DFT results

crystal & space group & theory & volume per atom [Å³/atom] \\
\hline
Fe5Co3 & Immm & r2SCAN meta-GGA & 11.5 \\
RbLiCe2Se4 & Cmcm & r2SCAN+rVV10 & 29.2 \\
Au3CuSr3 & C2/m, #12 & r2SCAN meta-GGA & 27.1 \\
Ti3MgN & Cmcm, #63 & r2SCAN meta-GGA & 15.1 \\
Ag3GaAl & Cmcm & r2SCAN meta-GGA & 16.8 \\
Nb6Ba7O21 & R-3m, #166 & r2SCAN meta-GGA & 14.2 \\
CuRuLa3 & P-1, #2 & r2SCAN meta-GGA & 27.5 \\
Ni2Tl2O5 & P4/mmm, #123 & r2SCAN+U & 12.1 \\